- thermal ALD of HfSi on Si-terminated HfSi(210) (axes b < c < a) from HfCpCl3, then SiH4, doses: 10 Pa for 2 s then 100 Pa for 10 s, with 5 s purges: a mean-field microkinetic model on r2SCAN+rVV10//rev-vdW-DF2 (worse than guessing on published processes) (remark: this model missed its lab check; the model has no sink for the precursor's carbon, so any that stays limits growth; no growth of HfSi, with solid SiC favoured; that may be false, as this functional puts deposition too far uphill) net GPC (Hf, 400 °C) 0.00 atoms/nm², net GPC (Si, 400 °C) 0.00 atoms/nm²